## cesium lead tin bromide (CsPbSnBr₅) [Fmmm], keeping the CsPbSnCl₅ lattice
PBE results
mean NN distance: 3.006 Å
average distance from the Br site to the atoms in its nearest-neighbour shell: 2.980 Å